DFT results

With rev-vdW-DF2, we obtain for La2RuAlO6 (space group P4/mmm) (at 12 GPa) a D(E) averaged from about 0.2 eV below to about 0.2 eV above E_F of 0.341 states/eV per atom and a max. atomic spin moment m_s of 0.000 μB.
With PBE, we obtain for orthorhombic AgInBi (space group #44) (uniaxial [010] strain of +1%) a D(E) averaged from about 0.2 eV below to about 0.2 eV above E_F of 0.430 states/eV per atom and an average Fermi velocity of 9.420 10⁵ m/s.
With SCAN, we obtain for rhombohedral ordered Sn₀.₂Ge₀.₁Si₀.₇ (space group #160) (+3% equibiaxial strain in (0001)) a D(E) averaged from about 0.2 eV below to about 0.2 eV above E_F of 0.029 states/eV per atom, a strain energy of 22.43 meV per atom and an average in-plane stress (σ_xx + σ_yy)/2 (tensile > 0) of 4.908 GPa.
Calculations on tetragonal Ba₂CuTeO₆ (space group #139) with PBEsol yield a D(E) averaged from about 0.2 eV below to about 0.2 eV above E_F of 0.173 states/eV per atom, a spin polarization around the Fermi energy of -60.21 % and a max. atomic spin moment m_s of 0.600 μB.
With r²SCAN+rVV10, we obtain for monoclinic Pt₂AgCu₃ (space group #6) a D(E) averaged from about 0.2 eV below to about 0.2 eV above E_F of 0.341 states/eV per atom.
Calculations on Sb2VFeO6 (space group R3) with PBE (remark: not the ground state) yield a D(E) averaged from about 0.2 eV below to about 0.2 eV above E_F of 0.762 states/eV per atom, a spin polarization around the Fermi energy of 25.47 % and a max. atomic spin moment m_s of 3.651 μB.
Calculations on tetragonal CoRuGeSi (space group #99) (-1% equibiaxial strain in (110)) with r²SCAN yield a D(E) averaged from about 0.2 eV below to about 0.2 eV above E_F of 0.562 states/eV per atom, an average Fermi velocity of 2.841 10⁵ m/s, a strain energy of 3.612 meV per atom and an average in-plane stress (σ_xx + σ_yy)/2 (tensile > 0) of -4.622 GPa.
With RPBE, we obtain for a sheet of TaWSe4 a D(E) averaged from about 0.2 eV below to about 0.2 eV above E_F of 0.527 states/eV per atom.
With rev-vdW-DF2, we obtain for CrTaS4 (space group P-6m2) (+4.5% biaxial strain in the (0001) plane, other dimensions held) a D(E) averaged from about 0.2 eV below to about 0.2 eV above E_F of 0.623 states/eV per atom, a strain energy of 50.94 meV per atom and an average in-plane stress (σ_xx + σ_yy)/2 (tensile > 0) of 9.393 GPa.
With optB88-vdW, we obtain for tetragonal RuCoSi₂ (space group #123) a D(E) averaged from about 0.2 eV below to about 0.2 eV above E_F of 0.423 states/eV per atom and an average Fermi velocity of 4.209 10⁵ m/s.
With PBE, we obtain for tetragonal ZnGeSn₂N₄ (space group #82) (-2.4% equibiaxial strain in (001)) a D(E) averaged from about 0.2 eV below to about 0.2 eV above E_F of 0.215 states/eV per atom.
Calculations on monoclinic Hf₂TiIrSi₄ (space group #6) (uniaxial [010] strain of -2.25%) with r²SCAN yield a D(E) averaged from about 0.2 eV below to about 0.2 eV above E_F of 0.377 states/eV per atom, a strain energy of 3.901 meV per atom and a tension-positive uniaxial stress of -3.574 GPa.